ordered In0.5Al0.5P0.25As0.75 (space group P-4m2); PBEsol+D3(BJ)-ATM; formation enthalpy: -0.2 eV/atom